{"compound": "SiCl4 adsorbed on fluorinated rutile GeO2(110), with 5.6 terminal F and 5.6 bridging F per nm²", "system": "coverage 0.93 per nm², intact", "method": "r2SCAN+rVV10", "remark": "not checked against measurements; depends on the slab's thickness", "adsorption energy (negative if bound) [eV]": -0.38}
{"compound": "Hf(OEt)4 adsorbed on amorphous SiO2 with 2.1 OSiMe3 and 2.1 OH per nm²", "system": "molecular adsorbate, areal density 0.69 nm⁻²", "method": "HSE06-D3//r2SCAN+rVV10", "remark": "not checked against measurements; one small patch, and a learned potential made the glass; counts from the monomer, though the vapour can be largely dimers; the surface is metastable, as it has a lower form", "adsorption energy (negative if bound) [eV]": -1.32}
{"compound": "aniline adsorbed on fluorinated α-Al2O3(0001), with 15.3 bridging F per nm²", "system": "coverage 0.73 per nm², intact", "method": "r2SCAN+rVV10", "remark": "not checked against measurements", "adsorption energy (negative if bound) [eV]": -0.51}
{"compound": "CH3CHCHCCH adsorbate on Mo(321)", "method": "r2SCAN+rVV10//rev-vdW-DF2", "remark": "the same calculation in rev-vdW-DF2 missed its lab check", "adsorption energy (negative if bound) [eV]": -5.07, "formation energy (against CH4(g) and H2(g)) [eV]": 3.07}
{"compound": "SiH4 adsorbate on a hydroxylated monoclinic HfO2(-111) surface with terminal and bridging OH coverages of 2.3 and 2.3 per nm², respectively", "system": "molecular adsorbate, areal density 0.76 nm⁻²", "method": "RPA@PBEsol//r2SCAN+rVV10", "remark": "not checked against measurements", "adsorption energy (negative if bound) [eV]": -0.24}
{"compound": "SiH3Cl adsorbed on the Si-terminated NiSi2(111) surface", "method": "r2SCAN+rVV10//rev-vdW-DF2", "remark": "the same calculation in rev-vdW-DF2 missed its lab check", "adsorption energy (negative if bound) [eV]": -0.30, "formation energy (against SiH4(g), HCl(g) and H2(g)) [eV]": -1.09}
{"compound": "Cl2/anatase TiO2(101) adsorption system with a bare substrate", "system": "molecular adsorbate, areal density 0.86 nm⁻²", "method": "RPBE-D3//r2SCAN+rVV10", "remark": "not checked against measurements", "adsorption energy (negative if bound) [eV]": -0.31}
{"compound": "SiMe3(OH) adsorbed on bare Rh(111)", "system": "coverage 1.01 per nm², intact", "method": "r2SCAN+rVV10", "remark": "this method missed its lab check", "adsorption energy (negative if bound) [eV]": -1.04}
{"compound": "SiCl4 adsorbed on Cu(111)", "method": "rev-vdW-DF2", "remark": "this method missed its lab check", "adsorption energy (negative if bound) [eV]": -0.38, "formation energy (against HCl(g), SiH4(g) and H2(g)) [eV]": -3.54}
{"compound": "SiF4 on Si(100)-(2×1) with each dimer atom capped by a single Cl", "system": "molecular adsorbate, areal density 0.85 nm⁻²", "method": "ωB97M-V//r2SCAN+rVV10", "remark": "not checked against measurements", "adsorption energy (negative if bound) [eV]": -0.17}
{"compound": "CH3CHNCH3 adsorbed on Sc/Si-terminated ScSi(010) (axes c < a < b)", "method": "RPBE//rev-vdW-DF2", "remark": "the same calculation in rev-vdW-DF2 missed its lab check; the program warned about an electronic state", "adsorption energy (negative if bound) [eV]": -0.68, "formation energy (against CH4(g), NH3(g) and H2(g)) [eV]": 3.12}
{"compound": "acetic acid adsorbed on Ru(0001), with a full layer of H in fcc hollows", "system": "molecular adsorbate, areal density 0.99 nm⁻²", "method": "rev-vdW-DF2", "remark": "not checked against measurements", "adsorption energy (negative if bound) [eV]": -0.30}
{"compound": "GeH4/bixbyite-Y2O3(111) (clean surface)", "system": "molecular adsorbate, areal density 0.52 nm⁻²", "method": "r2SCAN+rVV10", "remark": "not checked against measurements", "adsorption energy (negative if bound) [eV]": -0.46}
{"compound": "HBr on the bare (001) surface of TiSi2 in the C54 structure", "system": "molecular adsorbate, areal density 0.64 nm⁻²", "method": "RPBE", "remark": "not checked against measurements; the thin slab distorts; the surface is metastable, as it has a lower form; at best metastable, as a reacted form is lower in r2SCAN+rVV10", "adsorption energy (negative if bound) [eV]": -0.15}
{"compound": "SiI2 adsorbed on NiSi(111) exposing both Ni and Si atoms", "method": "optB88-vdW//rev-vdW-DF2", "remark": "the same calculation in rev-vdW-DF2 missed its lab check; the surface itself rearranges; a bond is so stretched that an adsorbate may be little more than its pieces; some starts fell apart, so it may be short-lived", "adsorption energy (negative if bound) [eV]": -2.66, "formation energy (against HI(g), SiH4(g) and H2(g)) [eV]": -2.78}
{"compound": "TiCl4 on the clean SrO-terminated tetragonal SrTiO3(001) surface", "system": "molecular adsorbate, areal density 0.83 nm⁻²", "method": "r2SCAN+rVV10", "remark": "not checked against measurements; the real surface's reconstruction is left out; a bond of the surface opens", "adsorption energy (negative if bound) [eV]": -4.50}